DFT results

(101) surface of α-cristobalite SiO2 with 4.9 Q³ silanols per nm², reaction O-SiH3* + tBuOH → O-SiH2(OtBu)* + H2 (co-reactant's ligand exchange; following O-H* + SiH3(NiPr2) → O-SiH3* + HNiPr2; the grafted Si is bonded to one O of the surface), 1.63 nm² supercell / r2SCAN+rVV10 (remark: this method missed its lab check on barriers; a higher saddle may lie on the way) / E(TS) − E(adsorbed reactants): 1.53 eV / ETS relative to the separated reactants: 0.55 eV / reverse energy barrier from the product state before desorption: 2.00 eV